Computed values

- Sc$_3$Al intermetallic (space group Immm, orthorhombic): DFT (r2SCAN) reflectance at 450 nm 50 %, reflectance at 550 nm 57 %, reflectance at 633 nm 53 %, reflectance at 650 nm 52 %